DFT results

formula, space group, theory, remark, "energy of mixing ΔE_mix (reference states: Ta2O5 and Nb2O5, both in space group Pbam) [meV/atom]"
TaNbO5, #26, GGA-PBEsol, doubtful: it includes the strain energy of another functional's geometry, 1.325
ordered Ta1.5Nb0.5O5, #6, GGA-PBEsol, doubtful: it includes the strain energy of another functional's geometry, 0.756